Q: What does r2SCAN+SOC give for the (110) surface of Ge3C2 (space group Imm2) (4.9 Å film)?
A: The DOS within ~0.2 eV of EF is 0.237 states/eV per atom.

Task: estimate the DFT-HSE06 result for the (100) surface of RhAl₈ (space group I4/mmm) (16.8 Å thick).
Answer: DOS within ~0.2 eV of EF 0.389 states/eV per atom

Task: estimate the DFT (LDA) result for a slab model of the (001) surface of Sc₅Bi₄Se (around 15 Å in thickness, indices relative to the ordered structure's axes, outermost Bi exchanged for Sb).
Answer: DOS within ~0.2 eV of EF 0.280 states/eV per atom

Task: estimate the DFT-r2SCAN result for the (110) surface of TiRhCu (space group I4mm) (8.9 Å thick).
Answer: DOS within ~0.2 eV of EF 0.790 states/eV per atom

Q: What does vdW-DF-cx give for the (110) surface of PdAu₄Ag₄ (space group I4/mmm) (12.2 Å thick)?
A: The DOS within ~0.2 eV of EF is 0.269 states/eV per atom.

Q: What does DFT-HSE06 give for Ti₂ZnO (space group Cmcm)?
A: The DOS within ~0.2 eV of EF is 0.487 states/eV per atom.

Task: estimate the DFT-r2SCAN result for Ti6CSb2 (space group Fm-3m).
Answer: DOS within ~0.2 eV of EF 0.936 states/eV per atom, GH 27.42 GPa, Hill-averaged Young's modulus 77.25 GPa, elastic tensor component C11 145.3 GPa, elastic tensor component C12 138.6 GPa and elastic tensor component C44 76.18 GPa

Task: estimate the DFT-r2SCAN result for a (10-10) film of Hf2Si (about 12 Å thick, with Ti for the outermost Hf).
Answer: DOS within ~0.2 eV of EF 0.594 states/eV per atom, spin polarisation of the electronic states near the Fermi level -3.65 % and highest spin magnetic moment among all atomic sites 1.165 μ_B

Task: estimate the HISS result for the (101) surface of Nb₂MoGa₂ (space group P4/mbm) (10.9 Å thick).
Answer: DOS within ~0.2 eV of EF 0.396 states/eV per atom

Q: What does optB86b-vdW give for the (10-10) surface of MgNi2In (space group P63/mmc) (11.1 Å film)?
A: The DOS within ~0.2 eV of EF is 0.702 states/eV per atom.

Q: What does DFT-HSE06 give for the (100) surface of YCo2Ga2 (space group I4/mmm) (6.0 Å film)?
A: The DOS within ~0.2 eV of EF is 0.646 states/eV per atom.

Q: What does HISS give for the (001) surface of Ta₅Sb₄ (space group I4/m) (5.3 Å thick)?
A: The DOS within ~0.2 eV of EF is 0.566 states/eV per atom.

Task: estimate the HISS result for the (100) surface of ZrWCoSi₂ (space group I-4m2) (5.6 Å thick).
Answer: DOS within ~0.2 eV of EF 0.307 states/eV per atom, spin polarisation of the electronic states near the Fermi level 27.93 % and highest spin magnetic moment among all atomic sites 1.849 μ_B

Task: estimate the vdW-DF2 result for the (100) surface of VMoN (space group P4/nmm) (4.3 Å film).
Answer: DOS within ~0.2 eV of EF 0.987 states/eV per atom

Q: What does DFT-r2SCAN give for the (100) surface of Sc₃Pd₇ (space group C2/m) (7.0 Å thick) (remark: doubtful)?
A: The DOS within ~0.2 eV of EF is 0.493 states/eV per atom.

Q: What does DFT-HSE06 give for the (10-11) surface of Mo₃N₂ (space group R-3m) (9.8 Å thick)?
A: The DOS within ~0.2 eV of EF is 0.414 states/eV per atom.

Task: estimate the HISS result for ZrMnGe₂ (space group P4/nmm).
Answer: DOS within ~0.2 eV of EF 0.297 states/eV per atom, spin polarisation of the electronic states near the Fermi level 10.03 % and highest spin magnetic moment among all atomic sites 4.046 μ_B

Task: estimate the DFT (LDA) result for La₃Cu (space group P4/mmm).
Answer: DOS within ~0.2 eV of EF 1.488 states/eV per atom and average band velocity magnitude at EF 3.006 10⁵ m/s

Task: estimate the HSEsol result for Hf₂CoGe₂ (space group P4/mbm).
Answer: DOS within ~0.2 eV of EF 0.363 states/eV per atom

Task: estimate the DFT (LDA) result for SrPdIn (space group P-62m) (remark: doubtful).
Answer: DOS within ~0.2 eV of EF 0.542 states/eV per atom

Task: estimate the DFT-r2SCAN result for the (100) surface of Sc2MoGa5 (space group I4mm) (6.1 Å film).
Answer: DOS within ~0.2 eV of EF 0.601 states/eV per atom

Task: estimate the DFT-PBEsol result for the (100) surface of SrPdCuGe₂ (space group I-4m2) (4.3 Å thick).
Answer: DOS within ~0.2 eV of EF 0.495 states/eV per atom

Q: What does DFT (LDA) give for NbSn₂S₆ (space group R-3)?
A: The DOS within ~0.2 eV of EF is 0.271 states/eV per atom.

Q: What does DFT-PBEsol give for the (110) surface of AuCu₂ (space group I4/mmm) (6.5 Å thick)?
A: The DOS within ~0.2 eV of EF is 0.286 states/eV per atom.

Task: estimate the vdW-DF2 result for the (001) surface of LaRhGe₂ (space group Cmcm) (6.5 Å thick).
Answer: DOS within ~0.2 eV of EF 0.608 states/eV per atom

Task: estimate the r2SCAN+D3(BJ) result for the (100) surface of SrCuZn₃ (space group Cmcm) (12.0 Å thick).
Answer: DOS within ~0.2 eV of EF 0.601 states/eV per atom

Task: estimate the r2SCAN+SOC result for the (001) surface of Ti₃MoC₃ (space group Cmcm) (6.4 Å thick).
Answer: DOS within ~0.2 eV of EF 0.358 states/eV per atom

Q: What does DFT-r2SCAN give for the (100) surface of MgAgCu₂ (space group I-4m2) (5.8 Å thick)?
A: The DOS within ~0.2 eV of EF is 0.343 states/eV per atom.

Task: estimate the DFT-HSE06 result for the (111) surface of VMo (space group Fd-3m) (10.5 Å film).
Answer: DOS within ~0.2 eV of EF 0.760 states/eV per atom

Q: What does DFT-PBEsol give for the (11-20) surface of Sc₄HfAl₂ (space group R-3m) (9.6 Å thick)?
A: The DOS within ~0.2 eV of EF is 1.236 states/eV per atom.

Task: estimate the DFT-PBEsol result for the (100) surface of IrB (space group P4/nmm) (17.1 Å thick).
Answer: DOS within ~0.2 eV of EF 0.376 states/eV per atom

Task: estimate the DFT-HSE06 result for the (100) surface of Au4AgSn (space group C2/m) (9.6 Å film) (remark: doubtful).
Answer: DOS within ~0.2 eV of EF 0.241 states/eV per atom